DFT results

Within r2SCAN meta-GGA, a (100)-oriented film of CuNiO2 (~7 Å thick, indexed on the ordered crystal's axes) is found to have an electronic DOS in a window of about ±0.2 eV centered on the Fermi energy of 0.247 states/eV per atom, a spin polarization near the Fermi level of -33.76 % and a largest local magnetic moment (spin contribution) of 1.516 μB.
Within r2SCAN meta-GGA, Mn3CuO4 in Fmmm is found to have an avg. distance from Mn to its 4 NNs of 1.925 angstrom.
Within HSE06 hybrid DFT, the (110) surface plane of Mg4In3Ga in P4/mmm (9.1 Å thick film) (remark: doubtful: it includes the strain energy of another functional's geometry) is found to have a γ_surf of 0.6 J m-2.
Hf_Y (8-fold site) in Y5Ge3 in P6_3/mcm (1 out of 20) was studied in r2SCAN meta-GGA, where its cell length a equals 8.471 angstrom, its unit-cell edge length c equals 6.383 angstrom, its average distance from the dopant site to its 8 nearest neighbors equals 3.013 angstrom and its volume change per atom equals -1.523 %.
Zr_Ba in Ba2LaTaO6 in R-3 (1 out of 8) was studied in r2SCAN+rVV10+SOC, where its energy of substitution equals 3.4 eV.
YSc2N in R-3m was studied in SevenNet-0 (machine-learned potential), where its mean atomic volume equals 20 Å3/atom.
The (100) surface of SrLa2Sn2 in P4/mbm (13.5 Å film) was studied in r2SCAN meta-GGA, where its workfunction equals 3.6 eV.
Within DFT (PBEsol), Au4GeBi2 in P2_1/m is found to have a bulk elastic modulus of 84 GPa.
The (100) surface plane of NdRu2Ge2 in I4/mmm (8.4 Å thick film) was studied in DFT (PBEsol), where its electronic DOS in a window of about ±0.2 eV centered on the Fermi energy equals 0.925 states/eV per atom.
Within r2SCAN meta-GGA, YSc4AlN6 in P3m1 is found to have a cell length a of 3.185 angstrom and a unit-cell edge length c of 15.56 angstrom.
Within HSE06 hybrid DFT, the (110) surface plane of Ca3Pd2As4 in C2/m (8.1 Å thick film) (remark: doubtful: it includes the strain energy of another functional's geometry) is found to have a γ_surf of 0.7 J m-2.
Ga2AlP3 in C222 was studied in HSE06 hybrid DFT (remark: doubtful), where its electron effective mass m* equals 0.36 m0.
Neutral V_N (site 4 of 6) in Sc3GaAl2N6 in Pm (24-atom simulation cell) was studied in r2SCAN meta-GGA, where its average displacement of first-nearest-neighbor atoms away from the defect site equals 0.032 angstrom and its largest displacement magnitude among host-lattice atoms equals 0.273 angstrom.
Within SevenNet-0 (machine-learned potential), Fe5Ge in P-3m1 is found to have a mean atomic volume of 12 Å3/atom.
Within r2SCAN meta-GGA, Sc_Ag in chalcopyrite silver indium sulfide in I-42d (1 out of 8) (remark: doubtful: the moment doesn't fit the electron count, so bands are partly filled on this k-mesh) is found to have a net μ_spin per cell of 0.886 μB and a largest local magnetic moment (spin contribution) of 0.277 μB.
Within r2SCAN meta-GGA, beta-USi2 in P6/mmm is found to have a net magnetization of 0.7 μB per atom.
Within DFT (PBEsol), MnFe3N4 in I-42m is found to have an electronic DOS in a window of about ±0.4 eV centered on the Fermi energy of 0.800 states/eV per atom.
The (010) surface plane of LaCuO3 in Ama2 (6.3 Å thick film) was studied in r2SCAN+rVV10, where its electron affinity χ equals 3.9 eV.
Within r2SCAN+rVV10, Pd3NiGa4 in R3 is found to have a formation energy of -0.6 eV atom⁻¹.
CaPdGa11 in P-1 was studied in rev-vdW-DF2, where its electronic DOS in a window of about ±0.4 eV centered on the Fermi energy equals 0.358 states/eV per atom.
Within DFT-LDA, lithium hexafluorotitanate in P-31m is found to have a stiffness matrix element C33 of 157.5 GPa, a stiffness matrix element C44 of 65.27 GPa, a Poisson's ratio (Voigt–Reuss–Hill average) of 0.244, a polycrystalline longitudinal sound velocity of 6.586 km s⁻¹, a transverse elastic wave velocity in the polycrystal of 3.833 km s⁻¹ and an elastic-constant Debye temperature T_D of 598.3 K.
full-Heusler MnCo2Al was studied in mBEEF, where its electronic DOS in a window of about ±0.4 eV centered on the Fermi energy equals 0.686 states/eV per atom, its spin polarization near the Fermi level equals 42.38 % and its largest local magnetic moment (spin contribution) equals 2.898 μB.
Within PET-OMat-S (machine-learned potential), CdZn3Se2Te2 in R3m is found to have a formation energy of -0.6 eV atom⁻¹.
Cd3Zn3S4Se2 in Cm was studied in DFT (PBEsol), where its mean atomic volume equals 23 Å3/atom.